DFT results

r2SCAN gives HfO₂ in the polar orthorhombic phase (space group Pca2_1, No. 29) with uncompensated V_O on 1.56% of O sites (lattice-matched to the (001) plane of the polar phase at +2% biaxial strain, in its own lowest-energy orientation, Hf₃₂O₆₃ supercell) (remark: not checked against measurements) a shortest edge of the pseudocubic cell of 4.972 Å, a middle edge of the pseudocubic cell of 5.130 Å and a longest edge of the pseudocubic cell of 5.349 Å.
transition-state theory on rev-vdW-DF2//r²SCAN+rVV10 gives the reaction O-H* + Ru(tmm)(CO)3 → O-Ru(CO)3(tmm·H)* (Ru(tmm)(CO)3 = tricarbonyl(trimethylenemethane)ruthenium) at a full inhibitor layer of acetic acid (bound by AcOH + OH* → C2H3O2* + H2O; 0.7 per nm²) on SiOCH, modeled as methylated amorphous SiO₂ with 2.8 Si-CH₃ and 1.4 OH per nm² (1.45 nm² slab cell, gas phase at 10 Pa) (remark: not checked against measurements; one patch of a glass that a learned potential made; the slab may have a lower form; with estimated vibrations) a log10 of the rate constant of the reaction from the adsorbed state in s⁻¹ (250 °C) of -11.0.
ωB97M-V//ωB97X-D3(BJ) predicts that the gas-phase process CH₂FCH₂⁻ → CH₂F⁻ + CH₂ (parent anion made up of loosely bound fragments) (parent molecule: 2-fluoroethyl radical) (remark: not checked against measurements) has a dissociation energy at 0 K of 5.88 eV.
transition-state theory on rev-vdW-DF2//r²SCAN+rVV10 predicts that the reaction Mo(CO)6 → Mo(CO)5* + CO* at a full inhibitor layer of HCOOH (bound by HCOOH → CHO2* + ½ H2; 7.2 per nm²) on pristine Mo(110) (1.54 nm² slab cell, gas phase at 10 Pa) (remark: not checked against measurements; the inhibitors move aside, over an unknown barrier; with estimated vibrations) has a log10 of the net rate per site in s⁻¹, ignoring competing reactions (150 °C) of -38.6, a log10 of the net rate per site in s⁻¹, ignoring competing reactions (250 °C) of -31.9 and a log10 of the net rate per site in s⁻¹, ignoring competing reactions (350 °C) of -27.3.
r²SCAN ΔSCF predicts that the N-Cl pair (N_{C}–Cl_{C}) in 4H-carborundum (4H polytype, charge +2, on the C site with 4 Si at 1.88 to 1.90 Å, atom: Si with 1 N at 1.78 Å, 2 C at 1.89 Å and 1 Si at 2.33 Å, 1.8 Å from the defect) (remark: such values missed their lab check; the frozen core may make Si's shifts 10 to 20% too large) has a core-level Si 2p binding-energy shift (relative to the same site in the perfect crystal) of 0.41 eV, a core-level Si 2p binding-energy shift (relative to the mean over Si's sites in the perfect crystal) of 0.39 eV, an initial-state part of the Si 2p shift (relative to the same site in the perfect crystal) of 0.58 eV and a final-state (screening) part of the Si 2p shift (relative to the same site in the perfect crystal) of -0.17 eV.
r²SCAN+rVV10//rev-vdW-DF2 gives the (201) facet of iridium monosilicide [No. 62] (outer planes as cut: Ir/IrSi/IrSi/Ir at depths of 0.0/0.2/1.2/1.5 Å, axes: 5.6 × 3.3 × 6.3 Å) (remark: not checked against measurements) a surface energy (at mid-range chemical potentials) of 3.24 J/m².
rev-vdW-DF2 predicts that NH2 adsorbed on TiN(111), with a full layer of O in the places of the next N (coverage 1.08 per nm², intact) (remark: an idealized termination; a bond of the surface opens) has a shortest bond from adsorbate N to surface Ti of 1.88 Å.
r²SCAN on r²SCAN+rVV10 geometries predicts that a surface N atom (bonded to 2 H and Si, and to B of the adsorbate; donating an H bond to N; level with the adsorbate-free surface's top heavy atom) beside intact adsorbed BF3 on (0001) surface of β-Si₃N₄ with NH₂ and NH coverages of 6.0 and 6.0 nm⁻² (adsorbed at a surface density of 0.67 × 10¹⁴ per cm²) has a Bader charge of N (ground state) of -1.70 e and a Bader charge of N (with the core hole, counting its charge) of -1.51 e.